First-principles data

r2SCAN predicts that Sc$_{2}$Pt$_{3}$In$_{2}$ (C2/m) has a CIELAB lightness L* of 77, a colour parameter a* of 2, a b* value of 2 and a CIE 1976 a,b chroma of 3.
r2SCAN gives Hf$_{2}$Zn$_{2}$In (Cmmm) a CIELAB lightness L* of 77, a colour parameter a* of 1, a b* value of 0.00 and a CIE 1976 a,b chroma of 1.
r2SCAN predicts that HfPd$_{7}$P$_{2}$ (I4/mmm) has a CIELAB lightness L* of 78, a colour parameter a* of 1, a b* value of 0.00 and a CIE 1976 a,b chroma of 1.
r2SCAN predicts that CaIr$_{4}$Sn$_{6}$ (I$\bar{4}$2m) has a CIELAB lightness L* of 74, a colour parameter a* of -5, a b* value of -1 and a CIE 1976 a,b chroma of 5.